LiFeGe2O6 in C2/c; r2SCAN+U; square root of the a-axis mean-square displacement of Ge at 298 K 0.068 Å; square root of the b-axis mean-square displacement of Ge at 298 K 0.072 Å; rms displacement of Ge along c at 298 K 0.073 Å; square root of the a-axis mean-square displacement of O at 298 K 0.083 Å; square root of the b-axis mean-square displacement of O at 298 K 0.086 Å; rms displacement of O along c at 298 K 0.083 Å